First-principles data

Task: estimate the DFT-r2SCAN result for C2 In1 Mg1 Ti4 [P-6m2].
Answer: cell parameter a 3.113 angstrom and c 14.55 angstrom

Q: What does DFT-PBEsol give for Au2 Hf1 Zr1 [P4mm]?
A: The DOS within ~0.4 eV of E_F is 0.510 states/eV per atom.

Task: estimate the DFT-r2SCAN result for a (001)-oriented surface of Au1 La1 Zn2 [Cmcm] (13.5 Å film).
Answer: avg. NN distance r_NN 2.717 angstrom, slab thickness d between the centres of the outermost atoms 12.49 angstrom and shortest interatomic distance 2.512 angstrom

Q: What does optB88-vdW give for S6 Se1 Te1 W4 [Pm]?
A: The calculated energy gap is 0.77 eV.

Task: estimate the MS-PBEl result for a (001)-oriented surface of Au1 Cu1 Pd3 [C2/c] (6.7 Å film) (remark: doubtful: it includes the strain energy of another functional's geometry).
Answer: γ_surf 1.34 J/m²

Task: estimate the r²SCAN+rVV10 result for S substituting for N in Ni3N [P6322] (16.7% S).
Answer: DOS within ~0.4 eV of E_F 0.599 states/eV per atom

Q: What does PET-OMat-S (machine-learned potential) give for a neutral Si vacancy in Ti5GaSi2 [I4/mcm] (32-atom cell, from the pure elements)?
A: The formation energy is 3.07 eV.

Q: What does DFT-r2SCAN give for antimony on the tungsten site in Al1 O4 W1 [Cmmm] (1 in 4) (remark: doubtful: the average over energy may be far from the value at the Fermi level itself, and can even change the other way)?
A: The DOS within ~0.4 eV of E_F is 0.234 states/eV per atom.

Task: estimate the r²SCAN-L result for indium on the germanium site (3-fold site) in Ge3 Hf2 N8 Si1 [Cm] (1 in 6) (remark: doubtful: it includes the strain energy of another functional's geometry).
Answer: substitution energy E_sub 1.11 eV

Q: What does N12 give for the (010) surface of SbGaS2Te [Cc] (9.3 Å film) (remark: doubtful: it includes the strain energy of another functional's geometry)?
A: The γ_surf is -0.01 J/m².

Q: What does r²SCAN+SOC give for a (0001)-oriented surface of Au1 Pd3 Sb8 [R-3] (11.3 Å film)?
A: The DOS within ~0.2 eV of E_F is 0.441 states/eV per atom.

Q: What does DFT-PBEsol give for a neutral missing scandium atom (site 3 of 4) in Al3 N8 Sc5 [P4mm] (32-atom cell) (remark: doubtful)?
A: The M_tot per cell is 0.111 μ_B and the largest atomic spin magnetic moment is 0.069 μ_B.

Task: estimate the rVV10 result for Te substituting for S (site 3 of 3) in Zr2SnS6 [P-3m1] (1 in 24).
Answer: substitution energy E_sub 1.41 eV

Task: estimate the DFT-HSE06 result for a neutral Nb interstitial in Nb10Si6C [P-31m] (34-atom cell, from the pure elements) (remark: doubtful: it includes the strain energy of another functional's geometry).
Answer: formation energy 5.11 eV

Task: estimate the DFT (LDA) result for Al2 Cu4 In2 S6 Se1 Te1 [P1] (remark: doubtful: it includes the strain energy of another functional's geometry).
Answer: mixing energy relative to Cu₂InAlS₃Se and Cu₂InAlS₃Te in the P1 structure 2.584 meV/atom

Q: What does DFT-HSE06 give for antimony on the arsenic site in As1 Ni1 Pt5 [Pmmm] (1 in 4)?
A: The M_tot per cell is 0.000 μ_B.

Task: estimate the DFT-r2SCAN result for a (10-10)-oriented surface of B6 Sc2 Ti1 [P6/mmm] (13.9 Å film).
Answer: avg. NN distance r_NN 1.965 angstrom, slab thickness d between the centres of the outermost atoms 12.66 angstrom and shortest interatomic distance 1.609 angstrom

Task: estimate the rMS-RPBEl result for lead on the tantalum site (site 1 of 2) in N4 Ta2 Ti1 W1 [P3m1] (1 in 8).
Answer: DOS within ~0.4 eV of E_F 0.292 states/eV per atom

Task: estimate the HSE06@PBE result for tellurium on the chlorine site in Cl1 Cs1 O3 [R3m] (1 in 7).
Answer: calculated largest eigenvalue gap in the neighborhood of the Fermi level 4.700 eV, calculated energy gap between occupied and unoccupied states 1.611 eV, M_tot per cell 1 μ_B and largest atomic spin magnetic moment 0.137 μ_B

Q: What does TM give for the (110) surface of HfPdCuIn [F-43m] (9.1 Å film)?
A: The work function is 4.30 eV.

Task: estimate the DFT-HSE06 result for a (100)-oriented surface of H3 Na1 O3 Zn1 [P4₂bc] (10.7 Å film).
Answer: IP 6.54 eV

Task: estimate the r²SCAN+D3(BJ) result for a neutral missing gallium atom in Cu1 Ga1 Ir1 Pd1 [F-43m] (32-atom cell, from the pure elements).
Answer: formation energy 3.75 eV

Task: estimate the DFT-r2SCAN result for a (11-20)-oriented surface of 3R-calcium digermanide (5.9 Å film).
Answer: calculated energy gap 0.00 eV

Q: What does PBEsol+DMFT give for D022 VPt3 [I4/mmm]?
A: The largest paramagnetic-state d-shell local moment at long times is 0.655 μ_B and the largest instantaneous d-shell magnetic moment is 1.973 μ_B.